First-principles data

When VMoTiN3 (Imm2) (6 GPa) is calculated with r2SCAN, the volume per atom is 9 Å³ per atom.

We ran PET-OMat-S (machine-learned potential) on CdAuLu6 (Pm-3) (4 GPa) and found that its volume per atom is 24 Å³ per atom.

We ran PBEsol on AuAlS2 (P-3m1) and found that its volume per atom is 17 Å³ per atom.

When SnZr2Pb3O9 (Cm) is calculated with PBEsol, the enthalpy of formation is -2.2 eV atom⁻¹.

When Ca2STe (P-6m2) is calculated with MACE-MPA-0 (machine-learned potential) (remark: without LO-TO splitting), the highest phonon wavenumber at q = 0 (without LO–TO splitting) is 215 1/cm.

We ran PBE on PdAgSi2 (Cmcm) and found that its density is 6.780 g/cm3, its average nearest-neighbor distance ⟨d_NN⟩ is 2.533 Å, its lattice parameter along the a axis is 3.727 Å, its cell length b is 19.26 Å, its cell length c is 3.691 Å and its average of the 10 shortest interatomic distances from the Ag site is 2.955 Å.

When Nb5Te4 (I4/m) is calculated with LAK, the calculated band gap E_g is 0.0 eV.

When CoNi2GeSi2 (Pm) is calculated with AM05 (remark: doubtful: it includes the strain energy of another functional's geometry), the enthalpy of formation is -0.5 eV atom⁻¹.

We ran LDA on Na2AgN (P4/mmm) and found that its calculated band gap E_g is 0.0 eV.

We ran rigid-ion Morse (force field) on AlScMgO4 (R3m) (8 GPa) and found that its volume per atom is 10 Å³ per atom.

We ran PBE on ZnCd2BeSe4 (Pm) (+1.5% (100) biaxial strain, out-of-plane dimension fixed) and found that its electron effective mass is 0.11 m0.

When NaCl-type SmO is calculated with PBEsol, the C12 is 51.69 GPa, the C44 is 59.28 GPa and the maximum site-projected spin moment is 5.479 μB.

We ran PBEsol on B1 strontium telluride (biaxially strained by -2.4% in the (111) plane) and found that its static dielectric constant κ is 11.

We ran LDA (VWN) on FePt3 (P4/mmm) (biaxially strained by +1.2% in the (001) plane) and found that its calculated band gap E_g is 0.0 eV.

When arsenic triiodide (R-3) (under uniaxial strain of +2% in the [1-100] direction, other dimensions fixed) is calculated with r2SCAN+D3(BJ) (remark: doubtful), the reciprocal of the direction-averaged inverse hole effective mass is 1.521 m0.

When Ge9Si (I-4m2) is calculated with PBEsol, the enthalpy of formation is 0.0 eV atom⁻¹.